B2Al4P5As in No. 156, -0.75% biaxial strain in the (0001) plane | HSE06 (remark: without LO-TO splitting) | highest optical phonon frequency at Γ 730 1/cm
AgCu2VSe4 in No. 111 | LDA (remark: doubtful: it includes the strain energy of another functional's geometry) | heat of formation -0.37 eV per atom